Simulation summary

According to r²SCAN, Y$_{2}$PdAg (space group Fm-3m) has an E$_{form}$ of -0.59 eV/atom.